{"compound": "In2ZnPd3", "space_group": "P4/mmm, No. 123", "system": "Cu atom occupying a Pd lattice site (next to 4 In, 6 Pd and 4 Zn), 1 in 12", "method": "DFT-r2SCAN", "remark": "doubtful", "substitution energy [eV]": 1.05}